Calculated properties

At the r²SCAN+rVV10 level, monoclinic Cu1 Mg1 Te3 Zn1 (#12) shows an energy of formation of -0.48 eV/atom.